Computed values

Q: What does HSE06 give for Ba3Al2Sn2 [Immm] (r2SCAN structure, axes a < b < c)?
A: The ballistic conductance per area (across the (001) plane) is 0.0446 ×10¹⁵ S/m², the ballistic conductance per area (across the (100) plane) is 0.187 ×10¹⁵ S/m², the ballistic conductance per area (across the (010) plane) is 0.149 ×10¹⁵ S/m², the ballistic conductance per area (across the (110) plane) is 0.181 ×10¹⁵ S/m², the ballistic conductance per area (across the (101) plane) is 0.183 ×10¹⁵ S/m² and the ballistic conductance per area (across the (011) plane) is 0.145 ×10¹⁵ S/m².

Q: What does r²SCAN + SOC give for orthorhombic Cd₂PdLa [#63] (r2SCAN structure, axes a < c < b)?
A: The ballistic conductance per area (across the (001) plane) is 0.292 ×10¹⁵ S/m², the ballistic conductance per area (across the (100) plane) is 0.443 ×10¹⁵ S/m², the ballistic conductance per area (across the (010) plane) is 0.214 ×10¹⁵ S/m², the ballistic conductance per area (across the (110) plane) is 0.421 ×10¹⁵ S/m², the ballistic conductance per area (across the (101) plane) is 0.420 ×10¹⁵ S/m² and the ballistic conductance per area (across the (011) plane) is 0.276 ×10¹⁵ S/m².

Q: What does LAK give for YAuSn [P63mc] (r2SCAN structure)?
A: The ballistic conductance per area (across the (0001) plane) is 0.0452 ×10¹⁵ S/m², the ballistic conductance per area (across the (10-10) plane) is 0.0659 ×10¹⁵ S/m², the ballistic conductance per area (across the (11-20) plane) is 0.0683 ×10¹⁵ S/m² and the ballistic conductance per area (across the (10-11) plane) is 0.0633 ×10¹⁵ S/m².

Task: estimate the HSE06 result for trigonal Al₂SrSi₂ [#164] (r2SCAN structure) (remark: its Fermi surface is small, so slight doping could change this greatly).
Answer: ballistic conductance per area (across the (0001) plane) 0.0119 ×10¹⁵ S/m², ballistic conductance per area (across the (10-10) plane) 0.0220 ×10¹⁵ S/m², ballistic conductance per area (across the (11-20) plane) 0.0223 ×10¹⁵ S/m² and ballistic conductance per area (across the (10-11) plane) 0.0207 ×10¹⁵ S/m²

Q: What does PBEsol give for rhombohedral zirconium(I) chloride (ZrCl) [#166] (r2SCAN structure) (remark: without dispersion, so weakly bound layers or chains may lie too far apart; the lattice has imaginary phonons at 295 K in one or more functionals)?
A: The ballistic conductance per area (across the (0001) plane) is 0.0107 ×10¹⁵ S/m², the ballistic conductance per area (across the (10-10) plane) is 0.117 ×10¹⁵ S/m², the ballistic conductance per area (across the (11-20) plane) is 0.117 ×10¹⁵ S/m² and the ballistic conductance per area (across the (10-11) plane) is 0.116 ×10¹⁵ S/m².

Q: What does r²SCAN give for orthorhombic SnIrY [#62] (r2SCAN structure, axes b < a < c)?
A: The ballistic conductance per area (across the (001) plane) is 0.292 ×10¹⁵ S/m², the ballistic conductance per area (across the (100) plane) is 0.488 ×10¹⁵ S/m², the ballistic conductance per area (across the (010) plane) is 0.442 ×10¹⁵ S/m², the ballistic conductance per area (across the (110) plane) is 0.480 ×10¹⁵ S/m², the ballistic conductance per area (across the (101) plane) is 0.445 ×10¹⁵ S/m² and the ballistic conductance per area (across the (011) plane) is 0.414 ×10¹⁵ S/m².

Task: estimate the r²SCAN result for α-hafnium diantimonide (r2SCAN structure, axes c < a < b).
Answer: ballistic conductance per area (across the (111) plane) 0.0908 ×10¹⁵ S/m²

Task: estimate the r²SCAN result for SrNi2P4 [Fddd] (r2SCAN structure, axes a < b < c).
Answer: ballistic conductance per area (across the (001) plane) 0.257 ×10¹⁵ S/m², ballistic conductance per area (across the (100) plane) 0.281 ×10¹⁵ S/m², ballistic conductance per area (across the (010) plane) 0.373 ×10¹⁵ S/m², ballistic conductance per area (across the (110) plane) 0.306 ×10¹⁵ S/m², ballistic conductance per area (across the (101) plane) 0.281 ×10¹⁵ S/m² and ballistic conductance per area (across the (011) plane) 0.354 ×10¹⁵ S/m²

Task: estimate the r²SCAN + SOC result for orthorhombic NiLuB₄ [#55] (r2SCAN structure, axes c < a < b).
Answer: ballistic conductance per area (across the (001) plane) 0.583 ×10¹⁵ S/m², ballistic conductance per area (across the (100) plane) 0.401 ×10¹⁵ S/m², ballistic conductance per area (across the (010) plane) 0.290 ×10¹⁵ S/m², ballistic conductance per area (across the (110) plane) 0.374 ×10¹⁵ S/m², ballistic conductance per area (across the (101) plane) 0.547 ×10¹⁵ S/m² and ballistic conductance per area (across the (011) plane) 0.569 ×10¹⁵ S/m²

Task: estimate the r²SCAN result for fluorite-type cobalt disilicide (r2SCAN structure).
Answer: ballistic conductance per area (across the (001) plane) 0.790 ×10¹⁵ S/m², ballistic conductance per area (across the (110) plane) 0.799 ×10¹⁵ S/m² and ballistic conductance per area (across the (111) plane) 0.826 ×10¹⁵ S/m²

Task: estimate the HSE06 result for hexagonal SnRhZr [#189] (r2SCAN structure).
Answer: ballistic conductance per area (across the (0001) plane) 0.412 ×10¹⁵ S/m², ballistic conductance per area (across the (10-10) plane) 0.0645 ×10¹⁵ S/m², ballistic conductance per area (across the (11-20) plane) 0.0636 ×10¹⁵ S/m² and ballistic conductance per area (across the (10-11) plane) 0.357 ×10¹⁵ S/m²

Q: What does r²SCAN give for orthorhombic Al₃Ni₅ [#65] (with the a axis shorter than b) (remark: not checked against measurements)?
A: The ballistic conductance per area (across the (001) plane) is 0.654 ×10¹⁵ S/m², the ballistic conductance per area (across the (100) plane) is 0.663 ×10¹⁵ S/m², the ballistic conductance per area (across the (010) plane) is 0.450 ×10¹⁵ S/m², the ballistic conductance per area (across the (110) plane) is 0.580 ×10¹⁵ S/m², the ballistic conductance per area (across the (101) plane) is 0.643 ×10¹⁵ S/m² and the ballistic conductance per area (across the (011) plane) is 0.624 ×10¹⁵ S/m².